Calculated properties

Formula	Symmetry	Functional	Mean Bader basin volume V_Bader of Fe [Å³]	Mean Bader basin volume V_Bader of Ir [Å³]	Mean Bader basin volume V_Bader of Pd [Å³]
Fe4Ir15Pd	P4/mmm, no. 123	DFT (r2SCAN)	9.0	15.3	12.8